Simulation summary

[r2SCAN] self-trapped holes (a peroxide at charge +2) in amorphous InGaZnO4 (cooled at 3 K/ps), on atoms within a few Å of an O site at the top of the valence band, originally bonded to Ga at 1.82 Å, Zn at 1.89 Å, Zn at 1.90 Å (remark: a learned potential made the glass; not checked against measurements, and a related check on crystals missed; a single hole may be bound too weakly; one site in one model; includes a lasting rearrangement of the glass): E_CBM - E(+/2+) = 1.43 eV, E(+/2+) - E_VBM = 0.13 eV